Calculated properties

formula & space group & method & calculated band gap [eV] \\
\hline
AlTi15O32 & No. 8 & r2SCAN+U & 0.63 \\
BaAl2HfO6 & No. 5 & DFT-HSE06 & 6.18 \\
monoclinic zinc metasilicate pyroxene & - & r2SCAN+rVV10 & 4.18 \\
Cu4ScIn3Si4S16 & No. 81 & DFT-HSE06 & 2.81 \\